O vacancy with added F near the interface of Al2O3 on GaN(0001), 0.8 Å inside the a-Al2O3 layer, measured from interface 1 with the Ga-face (0001) of GaN | r2SCAN (remark: one site in one model; not checked against measurements) | binding energy (positive if bound) relative to interstitial F 5.2 Å into the amorphous Al2O3 (Fermi level at the CBM of GaN): 0.37 eV